We ran PBE0-D3(BJ) on the gas-phase reaction Fe(dmap)3 + H2O → Fe(OH)(dmap)2 + Hdmap (dmap: 1-dimethylamino-2-propoxo) (remark: not checked against measurements) and found that its enthalpy of reaction at 298 K is 9.3 kJ/mol and its reaction entropy at a temperature of 298 K and a pressure of 1 bar is 55 J/(mol K).
We ran ωB97M-V//PBE0-D3(BJ) on the gas-phase reaction Al(CH2CHCH2)(N(CH3)2)2 → Al(CH2CHCH)(N(CH3)2) + HN(CH3)2 (remark: not checked against measurements) and found that its enthalpy of reaction at 298 K is 162.8 kJ/mol.
We ran CCSD(T)//ωB97X-D3(BJ) on the gas-phase formation of Nb(OOH)Cl4 and HCl from NbCl5 and H2O2 by protonolysis (remark: the same calculation in ωB97M-V missed its lab check on transition metals' reaction enthalpies) and found that its ΔH_rxn at 298 K is -31.6 kJ/mol.
When the gas-phase reaction Rh(CH2CHCHCH2)Cp → Rh(CH2CHCHCH)Cp + H is calculated with PBE0-D3(BJ) (remark: not checked against measurements), the enthalpy of reaction at 298 K is 397.0 kJ/mol and the entropy change on reaction at a temperature of 298 K and a pressure of 1 bar is 136 J/(mol K).
We ran ωB97M-V//PBE0-D3(BJ) on the gas-phase reaction SbH3 → SbH + H2 (remark: not checked against measurements) and found that its enthalpy of reaction at 298 K is 103.3 kJ/mol, its reaction free energy at 298 K and 1 bar is 71 kJ/mol, its reaction free energy at 500 K and 1 bar is 48 kJ/mol and its reaction free energy at 700 K and 1 bar is 24 kJ/mol.
When the gas-phase reaction WCl5 + SiH(OSiH3)3 → WHCl4 + SiCl(OSiH3)3 (second reactant: a molecular model of a hydride; surface modeled: silica) is calculated with CCSD(T)//ωB97X-D3(BJ) (remark: not checked against measurements; strong spin-orbit coupling is left out), the ΔH_rxn at 298 K is -20.8 kJ/mol.
We ran r2SCAN-D4//PBE0-D3(BJ) on the gas-phase reaction Ir(Me-amd)(C2H4)2 + NH3 → Ir(NH2)(C2H4)2 + HMe-amd (Me-amd: N,N'-dimethylacetamidinato) (remark: not checked against measurements) and found that its enthalpy of reaction at 298 K is 133.5 kJ/mol.
When the bimolecular gas-phase exchange NbF5 + Si2H6 → NbHF4 + SiH3SiH2F is calculated with r2SCAN-D4//ωB97X-D3(BJ) (remark: not checked against measurements), the ΔH_rxn at 298 K is 56.8 kJ/mol.
We ran r2SCAN-D4//PBE0-D3(BJ) on the gas-phase reaction Se(OiPr)2 + H2O → Se(OH)(OiPr) + iPrOH (remark: not checked against measurements) and found that its enthalpy of reaction at 298 K is 16.5 kJ/mol.
When the gas-phase reaction HCl + cyclo[OSiH2OSiH2OSiH2OSiH2] → HOSiH2OSiH2OSiH2OSiH2Cl (second reactant: a molecular model of a siloxane ring of four Si; surface modeled: silica) is calculated with ωB97M-V//ωB97X-D3(BJ) (remark: not checked against measurements), the ΔH_rxn at 298 K is 8.0 kJ/mol, the Gibbs free energy of reaction at 100 °C and 1 bar is 53.2 kJ/mol, the Gibbs free energy of reaction at 200 °C and 1 bar is 65.3 kJ/mol, the Gibbs free energy of reaction at 300 °C and 1 bar is 77.3 kJ/mol and the Gibbs free energy of reaction at 400 °C and 1 bar is 89.2 kJ/mol.
We ran rev-vdW-DF2//PBE0-D3(BJ) on the gas-phase reaction PtF3 → PtF2 + F (remark: not checked against measurements; spin-orbit coupling is treated only roughly) and found that its enthalpy of reaction at 298 K is 262.1 kJ/mol.
We ran CCSD(T)//PBE0-D3(BJ) on the gas-phase reaction Ba(Me-amd)2 + H2O → Ba(OH)(Me-amd) + HMe-amd (Me-amd: N,N'-dimethylacetamidinato) (remark: not checked against measurements) and found that its enthalpy of reaction at 298 K is 19.7 kJ/mol.